First-principles data

At the r2SCAN meta-GGA level, SrCuSi4O10 in P4/ncc (at 300 K) shows a median MFP of heat-carrying phonons of 2.3 nm and a median τ of heat-carrying phonons of 1.1 ps.